Computed values

| Compound | Space group | Method | Crystal lattice energy [kJ mol⁻¹] |
|---|---|---|---|
| C3N3Cl3 | C2/c | r2SCAN+D4 | 76.6 |